DFT results

Within PBEsol, neutral H at an interstitial site (H_i) in Pt5AlSn (space group P4/mmm) (28 atoms per supercell) is found to have a density of states within about 0.4 eV of the Fermi level of 0.409 states/eV per atom. Within PBEsol, FeCo7Pt8 (space group C2/m) is found to have a lattice constant a of 8.256 Å, a lattice constant b of 3.770 Å and a lattice constant c of 13.46 Å.